DFT results

| crystal | space group | case | theory | remark | result |
|---|---|---|---|---|---|
| hexagonal HfZrAsP | P6₃mc | Sb substituting for P (Sb_P), 1 in 8 | rev-vdW-DF2 | doubtful: it includes the strain energy of another functional's geometry | substitution energy 2.69 eV |
| Ti4RuFe3 | P4/mmm | - | SevenNet-0 (machine-learned potential) | - | shear modulus (Hill average) 31.17 GPa; Young's modulus (Hill average) 88.34 GPa; elastic constant C11 271.1 GPa; elastic constant C12 137.1 GPa; elastic constant C13 138.6 GPa; elastic constant C33 231.3 GPa |